Simulation summary

Crystal  Space group  Theory  Distance to the next valence band [eV]
ZnCuCsTe2  Cmme, No. 67  r2SCAN+rVV10  0.05
Sn2ZnCdCu4S8  P-42m, No. 111  r²SCAN  0.00
reznitskyite (VMgCaO4F)  -  r²SCAN  0.00
Ca4NBr5  C2/m, No. 12  r2SCAN+rVV10  0.02
ZnCdGeSe4  I-4, No. 82  r2SCAN+rVV10  0.00
ZnCdTl2F6  P4/mmm, No. 123  r²SCAN  0.06
ScNaF4  P31, No. 144  r²SCAN  0.00
Bi2AlLiK2  Ibam, No. 72  r2SCAN+rVV10  0.00
YTm2Tl3S6  C2/m, No. 12  r2SCAN+rVV10  1.02
AlRb3S3  C2/m, No. 12  r2SCAN+rVV10  0.01
CsKCd2F6  P4/mmm  r²SCAN  0.00
BiNa2SbO4  C2, No. 5  r²SCAN  0.93